{"formula": "Al(dmap)I adsorbed on Al/Ni-terminated NiAl(110)", "case": "dmap: 1-dimethylamino-2-propoxide", "xc": "rev-vdW-DF2", "shortest bond from adsorbate Al to surface Ni [Å]": 2.31, "shortest bond from adsorbate Al to surface Al [Å]": 2.86, "shortest bond from adsorbate O to surface Al [Å]": 1.95, "longest C-C bond length within the adsorbate [Å]": 1.53, "Al-O bond length within the adsorbate [Å]": 1.84, "C-O bond length within the adsorbate [Å]": 1.44}
{"formula": "Al(acac)(CH3)* on Ni(111)", "case": "acac: acetylacetonate", "xc": "rev-vdW-DF2", "shortest bond from adsorbate Al to surface Ni [Å]": 2.44, "shortest bond from adsorbate C to surface Ni [Å]": 2.04, "shortest bond from adsorbate O to surface Ni [Å]": 2.10, "Al-C bond length within the adsorbate [Å]": 1.96, "longest C-C bond length within the adsorbate [Å]": 1.51, "longest Al-O bond length within the adsorbate [Å]": 1.85}